DFT results

V2Mn3Al [P4/mmm], (101) surface, 8.2 Å film | SOGGA (remark: doubtful) | net magnetic moment 0.65 μB/atom